Calculated properties

* Hf2NbSe6 in No. 148: rVV10 lowest ω_opt(Γ) (< 0 if imaginary) 58.41 cm-1
* cubic perovskite CsYbCl3 in No. 221: r²SCAN lowest ω_opt(Γ) (< 0 if imaginary) 44.29 cm-1, birefringence Δn (ne − no) 0.000
* barium tritelluride (BaTe3) in No. 12: GGA-PBEsol lowest ω_opt(Γ) (< 0 if imaginary) 33.58 cm-1
* ZnIn2SnSb4 in No. 121: r²SCAN lowest ω_opt(Γ) (< 0 if imaginary) 44.73 cm-1, isotropic average of the lattice thermal conductivity tensor at 300 K 11.64 W m-1 K-1, phonon thermal conductivity κph in the plane normal to c at 300 K 11.58 W m-1 K-1, c-axis phonon thermal conductivity κph at T = 300 K 11.75 W m-1 K-1, κl,avg (300 K, no isotope scattering) 11.79 W m-1 K-1
* In2GaAlP4 in Pm, -1% uniaxial strain along [010]: GGA-PBEsol lowest ω_opt(Γ) (< 0 if imaginary) 50.92 cm-1
* Sc2InYN4 in No. 99: PET-MAD-S 1.6 (machine-learned potential) lowest ω_opt(Γ) (< 0 if imaginary) 113.8 cm-1
* C3S (Ca3SiO5) in No. 215: GGA-PBEsol lowest ω_opt(Γ) (< 0 if imaginary) 140.4 cm-1, one-third of the trace of the high-frequency dielectric tensor 3.366, isotropic average of the lattice thermal conductivity tensor at 300 K 3.993 W m-1 K-1, κl,avg (300 K, no isotope scattering) 4.005 W m-1 K-1, isotropically averaged refractive index n(λ → ∞) 1.835, birefringence Δn (ne − no) 0.000; vs lab value: Ca3SiO5 (alite): refractive index 1.718 (at 589 nm); Ca3SiO5 (phase not stated): size of the birefringence 0.009
* columbite-type stannic oxide, +3.6% shear deformation between [010] and [100]: r²SCAN lowest ω_opt(Γ) (< 0 if imaginary) 143.1 cm-1, one-third of the trace of the high-frequency dielectric tensor 4.217, isotropically averaged refractive index n(λ → ∞) 2.054; vs lab value: unstrained SnO2 (P42/mnm): refractive index 2 (at 589 nm); unstrained SnO2 (rutile, P42/mnm): electronic permittivity 4
* iodine dioxide fluoride (IO2F) in No. 9: rVV10 lowest ω_opt(Γ) (< 0 if imaginary) 86.33 cm-1
* zirconium orthogermanate (ZrGeO4) in No. 88, biaxially strained by +4.5% in the (001) plane, cell otherwise fixed: r²SCAN lowest ω_opt(Γ) (< 0 if imaginary) 147.4 cm-1, one-third of the trace of the high-frequency dielectric tensor 4.729, isotropically averaged refractive index n(λ → ∞) 2.175, birefringence Δn (ne − no) -0.079
* BaSrNb2O6 in No. 225, at 2.5 GPa: r²SCAN lowest ω_opt(Γ) (< 0 if imaginary) 84.03 cm-1
* NaLiSe in No. 216: PET-OMAD-S+D3(BJ) (machine-learned potential) lowest ω_opt(Γ) (< 0 if imaginary) 217.8 cm-1
* LaNb2Ru3 in P4/mmm, +2.4% biaxial strain in the (100) plane, other dimensions held: GGA-PBEsol lowest ω_opt(Γ) (< 0 if imaginary) 53.43 cm-1
* ordered Cd0.75Zn0.25Se in No. 215: GGA-PBEsol lowest ω_opt(Γ) (< 0 if imaginary) 38.98 cm-1, birefringence Δn (ne − no) 0.000
* LaIrSn3 in No. 107: GGA-PBEsol lowest ω_opt(Γ) (< 0 if imaginary) 61.76 cm-1
* VSb2 in I4/mcm, -3% biaxial strain in the (110) plane: HSE lowest ω_opt(Γ) (< 0 if imaginary) 128.9 cm-1
* V4Pt in No. 12: BEEF-vdW lowest ω_opt(Γ) (< 0 if imaginary) 96.61 cm-1
* Sr2CdSb2 in No. 36: PET-MAD-S 1.6 (machine-learned potential) lowest ω_opt(Γ) (< 0 if imaginary) 50.36 cm-1
* La2NiCu in No. 38: MACE-MPA-0 (machine-learned potential) lowest ω_opt(Γ) (< 0 if imaginary) 66.88 cm-1
* CdZnTe2 in Pmm2, +2% biaxial strain in the (001) plane, other dimensions held: r²SCAN lowest ω_opt(Γ) (< 0 if imaginary) 29.54 cm-1
* MoZn2Al in P4/mmm: LDA lowest ω_opt(Γ) (< 0 if imaginary) 166.7 cm-1
* alpha-PbO2-type germanium oxide in No. 60, +3.6% shear deformation between [001] and [010]: rigid-ion Morse (force field) lowest ω_opt(Γ) (< 0 if imaginary) 178.1 cm-1
* BaZnAg3 in No. 107: PET-OMat-S (machine-learned potential) lowest ω_opt(Γ) (< 0 if imaginary) 24.13 cm-1
* AcF2I in No. 164, -0.8% [1-100] uniaxial strain: HSE06+D3(BJ) lowest ω_opt(Γ) (< 0 if imaginary) 36.14 cm-1